crystal, space group, theory, bulk modulus K [GPa]
MoCoNi, "I4mm, no. 107", MACE-MPA-0 (machine-learned potential), 184
ordered Ba₀.₅Ca₀.₅GeO₃, "P4/mmm, no. 123", MACE-MPA-0 (machine-learned potential), 159